Calculated properties

Calculations on an O atom (bonded to 1 In and 3 Zn; 3.05 Å from the defect) at an O vacancy (charge +2; the missing O was bonded to 1 In and 3 Zn; nearest metals Zn at 1.9 Å, In at 2.6 Å, Zn at 2.7 Å, Zn at 2.7 Å and Zn at 3.1 Å) in amorphous In-Zn oxide (In:Zn = 1:3) with LAK on r²SCAN geometries (remark: such values missed their lab check; a learned potential made the glass) yield a quadrupole coupling C_Q of ¹⁷O of -2.13 MHz. With ωB97X-D3(BJ), we obtain for gaseous FeF2(CO) (name: carbonyldifluoroiron) a Hirshfeld charge on the Fe atom of 0.51 e, a Hirshfeld charge on each F atom of -0.34 e, a Hirshfeld charge on the carbonyl ligand of 0.18 e, a Hirshfeld spin population on the Fe atom of 3.67, a Hirshfeld spin population on each F atom of 0.14 and a Hirshfeld spin population on the carbonyl ligand of 0.04. With r²SCAN on r²SCAN+rVV10 geometries, we obtain for a surface Mo atom (bonded to 10 Mo, and to N of the adsorbate; 0.2 Å above the adsorbate-free surface's top heavy atom; one of 2 alike) beside intact adsorbed Hf(NMe2)4 on clean Mo(110) (areal coverage of 0.89 per square nanometer) a Bader charge of Mo (ground state) of 0.14 e and a Bader charge of Mo (with the core hole, counting its charge) of -0.32 e. With B3LYP-D4/C-PCM with no outer waters, we obtain for the [Sn(C₆H₄O₂)(OH)₂]²⁻ dianion in the aqueous phase (distorted seesaw, singlet, ligand bound by 2 phenolic O; ligand, in any protonation state: catecholate) a highest harmonic wavenumber of 3793 cm-1. Calculations on an In atom (bonded to 4 O; to 5 O without the defect; 3.66 Å from the defect) at interstitial H (charge -1; as H on metal; nearest metals Ga at 1.6 Å, Zn at 1.9 Å, Ga at 2.5 Å, Zn at 3.2 Å and Zn at 3.5 Å) in amorphous 1:3:6 indium-gallium-zinc oxide with r2SCAN meta-GGA (remark: such values missed their lab check, which had only other elements; a learned potential made the glass; usually not the lowest form at this charge) yield a quadrupole coupling C_Q of ¹¹⁵In of 245 MHz and a field-gradient asymmetry η of 0.72. With r2SCAN meta-GGA, we obtain for an O atom (bonded to 4 Zn; 3.67 Å from the defect) at an O vacancy (charge +2; the missing O was bonded to 1 Ga and 2 Zn; nearest metals Zn at 2.3 Å, Zn at 2.6 Å, Zn at 2.7 Å, Zn at 2.7 Å and Ga at 3.1 Å) in a-GaZnO (Ga:Zn = 1:5) (remark: not checked against measurements; a learned potential made the glass; includes a lasting rearrangement of the glass; without the cell's charged background, about 0.2 eV higher per unit of positive charge; with the core hole its sign may differ) an initial-state O 1s binding-energy shift (relative to its element's mean in the defect-free film) of 0.40 eV and an initial-state O 1s binding-energy shift (relative to the same atom without the defect) of 0.54 eV. With HSE06 hybrid DFT, we obtain for F on O's site in amorphous InGaZnO4 of low density (5.53 g/cm³) (at an O site originally bonded to Zn at 1.96 Å, In at 2.05 Å, In at 2.07 Å) (remark: a learned potential made the glass; not checked against measurements; one site in one model; the ion has left its site, so it's more like an interstitial near a neutral vacancy) a transition level below conduction band (+1/-1) of -0.16 eV. Calculations on the gas-phase dissociative electron attachment e⁻ + S(O)H → SO + H⁻ with CCSD(T)//ωB97X-D3(BJ) (remark: not checked against measurements) yield a thermochemical threshold energy at 0 K of 1.73 eV. With r²SCAN-D4//ωB97X-D3(BJ), we obtain for the SiCl₃ + rearranged SiH₃O⁺ + 2e⁻ channel in the electron ionization of gas-phase SiCl₃(OSiH₃) (remark: not checked against measurements) a thermochemical threshold energy at 0 K of 11.82 eV. Calculations on an unsupported (110) nanosheet comprising 3 cationic layers of t-HfO₂ (P42/nmc) (hkl relative to a 3.6 Å × 3.6 Å × 5.2 Å cell, unpassivated) with HSE06 on r²SCAN+rVV10 geometries (remark: not checked against measurements; the film left that phase as it relaxed, and what it became depends on the search) yield an excess energy per surface area (mean of both faces, relative to the crystal) of 1.200 J/m², an energy relative to the bulk monoclinic (P21/c) phase of 804.1 meV per cation and a magnitude of the difference between its faces' vacuum levels of 0.01 eV. With r²SCAN+rVV10, we obtain for m-phase Hf₀.₅Zr₀.₅O₂ (P21/c) containing gadolinium at 12.5% and niobium at 12.5% of all cations (zero stress, one Hf₁₂Zr₁₂Gd₄Nb₄O₆₄ special quasirandom structure (SQS)) (remark: not checked against measurements) a mean optical permittivity of 4.91. Calculations on the Naᵢ defect in α-quartz SiO₂ [No. 154] (charge 0, spin 1/2, about C1 symmetry, nucleus: Si with 4 O at 1.69 to 1.76 Å, with the most spin) with HSE06 hybrid DFT (remark: this charge is never the stable one; the isotropic part lacks core polarization) yield a principal ²⁹Si hyperfine value (smallest in size) of -1102 MHz, a principal ²⁹Si hyperfine value (middle in size) of -1112 MHz and a principal ²⁹Si hyperfine value (largest in size) of -1235 MHz. With r²SCAN+rVV10, we obtain for the reaction Si-F + H2 → Si-H + HF of one molecule with one Si-F bond in fluorosilicate glass (SiOF) with 7% F (modelled as Si36F8O68) (at one 1.58 Å bond picked as typical, with the attacked Si bonded to F at 1.58, O at 1.60, O at 1.61 and O at 1.61 Å, and the leaving F to 1 Si) (remark: barely checked against measurements; the glass is a bond-switching model; probably about 0.2 eV too low, to judge by coupled cluster on molecules) a transition-state energy (relative to the free gas and the empty glass) of 2.57 eV and an activation barrier (from the molecule's lowest state beside the bond) of 2.68 eV. With r²SCAN+rVV10, we obtain for the reaction MoCp2H2 → MoH(C5H5)2* + H* (MoCp2H2 = bis(cyclopentadienyl)dihydridomolybdenum) on clean W(110) (slab cell with a surface area of 1.13 nm²) a Bader charge of the reacting W atom at the transition state of 0.26 e, a Bader charge of the reacting Mo atom at the transition state of 0.89 e and a Bader charge of the reacting H atom at the transition state of -0.38 e. With r²SCAN ΔSCF, we obtain for an O atom (bonded to 2 Hf at 1.96 to 2.00 Å and 1 Ti at 2.05 Å; 2.9 Å from the defect's centre; 2.0 Å into the monoclinic HfO2(010) from the electrode's outer plane) at O on N's site (in the electrode's outer plane) in a stack of monoclinic HfO2(010) between TiN(001) electrodes (remark: atoms' shifts narrowly missed their lab check; one small model of the interface; the stack has a lower, rebuilt form; the shift's zero is unsure by a few tenths of an eV) a core-level O 1s binding-energy shift (relative to the mean line 3 to 5.5 Å from the metal in the monoclinic HfO2(010) without the defect) of -0.24 eV. Calculations on gaseous Cu(NH2)(acac) (name: (acetylacetonato)(amido)copper) with binary-encounter-Bethe (BEB) theory on Hartree-Fock orbitals with an ωB97M-V threshold (remark: not checked against measurements; its ionization threshold is unsure; Hartree-Fock's electronic state may differ from DFT's) yield a total electron-impact ionization cross section at 70 eV of 18.3 Å², a total electron-impact ionization cross section at 100 eV of 18.5 Å², a total electron-impact ionization cross section at 200 eV of 15.7 Å², a total electron-impact ionization cross section at 500 eV of 9.81 Å² and a total electron-impact ionization cross section at 1000 eV of 6.14 Å². With RPBE on r²SCAN+rVV10 geometries, we obtain for W adatom on a free-standing 1H-WS₂ monolayer containing a single top-layer S vacancy (remark: not checked against measurements; from below, a trap on the path costs more to leave; assumes that the spin changes freely) a barrier to pass through the sheet from where it lands (from above) of 4.33 eV and a barrier to pass through the sheet from where it lands (from below) of 3.06 eV. With vdW-DF2, we obtain for EtCOOH adsorbed on TiN(111), with a full layer of O in the places of the next N (molecularly adsorbed at 1.08 per nm²) (remark: not checked against measurements; an idealized termination; at best metastable, as a reacted form is lower in r2SCAN+rVV10; a bond of the surface opens) an adsorption energy (negative if bound) of -1.25 eV. Calculations on the aqueous cleavage of the Si-O bond of Si(OSiH3)F2-OSiH3 (a cluster model of SiO2) by HO2⁻ (keeping its O-O bond) (3 further explicit waters, etchant at 1 mol/L, an alternative to the lowest path found, associative path) with r²SCAN-D4/SMD//B3LYP-D4 (remark: this method missed its lab check; rough, as a constrained structure stands in for a saddle) yield a Gibbs energy barrier at 25 °C (largest rise from the reactants or any minimum reached first) of 58.5 kJ/mol. Calculations on the dissociation step O₂(a) → 2 O(a) over Rh(111) with an adlayer of 3.0 CH₂CHCH₂ per nm² (lateral cell area: 1.01 nm²) with harmonic transition-state theory on rev-vdW-DF2 (remark: this method missed its lab check on clean surfaces' barriers; any barrier to entering the layer is left out) yield a log10 of the reaction probability per collision from the gas (300 °C, if the layer doesn't block it) of 0.0. With PBE0-D3(BJ)/SMD//B3LYP-D4, we obtain for NH₃-assisted hydrolysis of the Si–O bond in the SiO₂ cluster model Si(OSiH₃)₂(OH)-OSiH₃ in aqueous solution (3 additional explicit H₂O, etchant at 1 mol L⁻¹, associative reaction path) (remark: this method missed its lab check; the change with temperature is unreliable) a log10 of the Eyring rate per bond in s⁻¹ (80 °C, 1 mol/L of etchant) of 2.6. Calculations on gas-phase dissociative attachment (e + W(C₆H₆)(CO)₂ → C₆H₆ + W(CO)₂⁻) with ωB97M-V//ωB97X-D3(BJ) (remark: not checked against measurements; spin-contaminated) yield a thermochemical threshold energy at 0 K of 1.99 eV. With transition-state theory with Eckart tunneling on CCSD(T)//ωB97X-D3(BJ), we obtain for the gas-phase reaction MoOF4 + SiH(NH2)3 → MoH(OSi(NH2)3)F4 (second reactant: a molecular model of a hydride on nitride; surface modeled: silicon nitride) (remark: not checked against measurements; another of the model's groups binds in the highest saddle, which may lie too low; its basis overbinds saddles with such heavy atoms, so the barrier is probably too low) a log10 of the rate constant in cm³ molecule⁻¹ s⁻¹ (100 °C, high-pressure limit) of -25.8, a log10 of the rate constant in cm³ molecule⁻¹ s⁻¹ (200 °C, high-pressure limit) of -23.8, a log10 of the rate constant in cm³ molecule⁻¹ s⁻¹ (300 °C, high-pressure limit) of -22.4 and a log10 of the rate constant in cm³ molecule⁻¹ s⁻¹ (400 °C, high-pressure limit) of -21.5. Calculations on rock-salt GaN with 6.25% of the cations replaced by Mg and 2.08% of the N atoms removed for charge neutrality (zero stress, one Ga₄₅Mg₃N₄₇ special quasirandom structure (SQS)) with r²SCAN+rVV10 (remark: not checked against measurements) yield a lattice constant a of 4.221 Å.